DFT results

WC run on Cl2CsIn (No. 63), +4.5% shear strain between [100] and [001] finished: calculated band gap = 1.9 eV